PBEsol, for the best-conducting or the mean polarisation predicts that CaCu2Zn3 (No. 191) (wavelength: 555, thickness: 10) has a ħω_p of the lowest plasmon (most conductive polarisation or polarisation average) of 11.61 eV. r2SCAN+rVV10, for the best-conducting or the mean polarisation gives CaHgNa2 (No. 99) a ħω_p of the lowest plasmon (most conductive polarisation or polarisation average) of 6.88 eV. r2SCAN, for the best-conducting or the mean polarisation predicts that Pb5Zn8S8 (P3m1) (remark: above a zero of ε1 at 3.22 eV that is too damped to count) has a ħω_p of the lowest plasmon (most conductive polarisation or polarisation average) of 15.78 eV. PBEsol, for the best-conducting or the mean polarisation predicts that In3Pd2 (No. 164) (wavelength: 633, thickness: 10) (remark: above a zero of ε1 at 1.31 eV that is too damped to count) has a ħω_p of the lowest plasmon (most conductive polarisation or polarisation average) of 11.74 eV. r2SCAN, for the best-conducting or the mean polarisation gives Al3TiY2 (No. 166) (remark: above a zero of ε1 at 0.11 eV that is too damped to count) a ħω_p of the lowest plasmon (most conductive polarisation or polarisation average) of 14.36 eV. r2SCAN, for the best-conducting or the mean polarisation gives CPbSc2 (No. 194) (remark: above a zero of ε1 at 1.04 eV that is too damped to count) a ħω_p of the lowest plasmon (most conductive polarisation or polarisation average) of 13.16 eV. r2SCAN, for the best-conducting or the mean polarisation gives Bi4TeTh (No. 129) a ħω_p of the lowest plasmon (most conductive polarisation or polarisation average) of 15.37 eV. r2SCAN, for the best-conducting or the mean polarisation predicts that In9Pt13 (No. 12) (remark: above a zero of ε1 at 2.89 eV that is too damped to count) has a ħω_p of the lowest plasmon (most conductive polarisation or polarisation average) of 12.26 eV. r2SCAN+rVV10, for the best-conducting or the mean polarisation predicts that Lu2O2Pb (No. 139) has a ħω_p of the lowest plasmon (most conductive polarisation or polarisation average) of 2.43 eV. r2SCAN, for the best-conducting or the mean polarisation predicts that BaCd4Sr (No. 44) has a ħω_p of the lowest plasmon (most conductive polarisation or polarisation average) of 7.93 eV. r2SCAN, for the best-conducting or the mean polarisation predicts that S3Ta (No. 11) has a ħω_p of the lowest plasmon (most conductive polarisation or polarisation average) of 2.92 eV. r2SCAN+rVV10, for the best-conducting or the mean polarisation gives HfISe (No. 131) a ħω_p of the lowest plasmon (most conductive polarisation or polarisation average) of 19.40 eV. r2SCAN, for the best-conducting or the mean polarisation predicts that AlCu2Mg (No. 225) (remark: above a zero of ε1 at 1.61 eV that is too damped to count) has a ħω_p of the lowest plasmon (most conductive polarisation or polarisation average) of 15.03 eV. r2SCAN+rVV10, for the best-conducting or the mean polarisation gives Sb4Sn5Te3 (No. 156) (remark: above a zero of ε1 at 0.74 eV that is too damped to count) a ħω_p of the lowest plasmon (most conductive polarisation or polarisation average) of 15.87 eV. r2SCAN, for the best-conducting or the mean polarisation predicts that H3NiYb (No. 221) (wavelength: 633, thickness: 10) has a ħω_p of the lowest plasmon (most conductive polarisation or polarisation average) of 1.66 eV. PBEsol, for the best-conducting or the mean polarisation gives CaCu2Si (No. 194) (wavelength: 555, thickness: 10) (remark: above a zero of ε1 at 3.50 eV that is too damped to count) a ħω_p of the lowest plasmon (most conductive polarisation or polarisation average) of 12.83 eV.